First-principles data

Mo impurity at the fcc Cu Σ9 (221)[1-10] symmetric tilt GB, taking the place of copper atoms, 1.3 solute atoms per square nanometre by PBEsol (remark: the functionals differ on the solute's moment) => Mo dopant magnetic moment 0.00 μB